At the PBEsol level, monoclinic ordered K0.5Rb0.5AlS2 (space group Pm) shows an E_form of -1.3 eV atom⁻¹.

At the PET-OMat-S (machine-learned potential) level, CaCuAl (space group P-62m) shows an E_form of -0.3 eV atom⁻¹.

According to PET-MAD-S 1.6 (machine-learned potential), NaIn2GaF6 (space group Fm-3m) has an E_form of -2.5 eV atom⁻¹.

At the r2SCAN level, ZnHgO2 (space group R-3m) shows an E_form of -1.0 eV atom⁻¹.